Simulation summary

- GaZnY in P63/mmc, No. 194: r²SCAN a 4.349 angstrom, lattice parameter c 7.359 angstrom